collision-limit rate theory on PW6B95-D3(BJ)//ωB97X-D3(BJ) predicts that the gas-phase ligand-exchange reaction HfF₄ + In(CH₃)₃ → Hf(CH₃)F₃ + In(CH₃)₂F (remark: not checked against measurements; no saddle was found, and the real rate may be far lower) has an upper limit to log₁₀ k at 100 °C (high-pressure limit, k in cm³ molecule⁻¹ s⁻¹) of -21.7, an upper limit to log₁₀ k at 200 °C (high-pressure limit, k in cm³ molecule⁻¹ s⁻¹) of -18.9, an upper limit to log₁₀ k at 300 °C (high-pressure limit, k in cm³ molecule⁻¹ s⁻¹) of -17.2 and an upper limit to log₁₀ k at 400 °C (high-pressure limit, k in cm³ molecule⁻¹ s⁻¹) of -15.9.